First-principles data

A Zn atom (neighbours O at 1.87, 1.92 and 2.00 Å; nearest metal Ga at 2.64 Å; 4.89 Å from the defect) at an O vacancy holding one H (charge 0; as H on metal; the missing O was bonded to 2 Ga and 2 Zn; nearest metals Ga at 1.8 Å, Zn at 1.8 Å, Zn at 2.5 Å, Ga at 2.6 Å and Zn at 3.3 Å) in amorphous In-Ga-Zn-O (In:Ga:Zn = 1:1:4) was studied in DFT (r2SCAN) (remark: not checked against measurements; a learned potential made the glass; it may ionize in a larger cell; the isotropic part lacks core polarization; this form is never the stable one in HSE06), where its ⁶⁷Zn isotropic hyperfine parameter A_iso equals 102 MHz, its smallest-magnitude principal component of the zinc-67 hyperfine interaction equals 92.0 MHz, its intermediate-magnitude ⁶⁷Zn A-tensor principal component equals 93.0 MHz and its largest-magnitude principal value of the ⁶⁷Zn hyperfine tensor equals 120 MHz.